When monoclinic Al5AsP3Sb (Cm, No. 8) is calculated with LDA (remark: doubtful: it includes the strain energy of another functional's geometry), the energy of mixing from Al5As4Sb and Al5P4Sb in the Imm2 structure is 1.998 meV/atom.